First-principles data

Compound, Symmetry, System, Theory, Remark, Result
SnSi6C, No. 156, 5 GPa, mBEEF, -, D(E) averaged from about 0.2 eV below to about 0.2 eV above EF 0.137 states/eV per atom
quaternary Heusler VFeCoSi, -, using the VFeCoGa cell parameters, optB88-vdW+SOC, -, D(E) averaged from about 0.2 eV below to about 0.2 eV above EF 0.539 states/eV per atom; largest local spin magnetic moment μ_spin 1.040 μ_B; maximum absolute m_orb over all atomic sites 0.025 μ_B
YAg3P, P4mm, on the lattice of YPt3P, PBEsol+SOC, -, D(E) averaged from about 0.2 eV below to about 0.2 eV above EF 0.376 states/eV per atom
HfNiPtPd, No. 47, using the HfRhPtPd cell parameters, LDA (VWN), -, D(E) averaged from about 0.2 eV below to about 0.2 eV above EF 0.244 states/eV per atom; ⟨vF⟩ 2.803 10⁵ m/s; largest local spin magnetic moment μ_spin 0.000 μ_B
TiAl, No. 11, -, PBEsol, doubtful: it relaxed to a cell whose proportions differ from the given one's by over 8%, D(E) averaged from about 0.2 eV below to about 0.2 eV above EF 1.006 states/eV per atom; ⟨vF⟩ 2.268 10⁵ m/s; orientationally averaged unscreened plasma frequency 3.679 eV; ρ × λ (directional average) 11.79 10⁻¹⁶ Ω m²
In4GaNSb4, No. 160, -, HSE06, -, D(E) averaged from about 0.2 eV below to about 0.2 eV above EF 0.129 states/eV per atom
Cu2GeSTe2, No. 44, "+3% [001] uniaxial strain, lateral dimensions fixed", r2SCAN, -, "D(E) averaged from about 0.2 eV below to about 0.2 eV above EF 0.274 states/eV per atom; energy difference ΔE with respect to the unstrained lattice 4.819 meV/atom; σ (uniaxial, tension positive) 2.135 GPa"
WAg2Cu, P4/mmm, -, HSE06, -, D(E) averaged from about 0.2 eV below to about 0.2 eV above EF 0.440 states/eV per atom
Ti2Mo2CN3, No. 44, -, rSCAN, -, D(E) averaged from about 0.2 eV below to about 0.2 eV above EF 0.562 states/eV per atom
BaSc2O2, I4/mmm, -, HSE06, -, D(E) averaged from about 0.2 eV below to about 0.2 eV above EF 0.242 states/eV per atom; G_Hill 25.28 GPa; Young's modulus (Voigt–Reuss–Hill average) 63.07 GPa; elastic constant C11 99.86 GPa; elastic constant C12 15.68 GPa; elastic constant C13 22.94 GPa
Ag2Cu, No. 140, -, rMS-RPBEl, -, D(E) averaged from about 0.2 eV below to about 0.2 eV above EF 0.312 states/eV per atom
CaAg2Ga3, No. 191, using the CaCu2Ga3 cell parameters, HSE06, -, D(E) averaged from about 0.2 eV below to about 0.2 eV above EF 0.216 states/eV per atom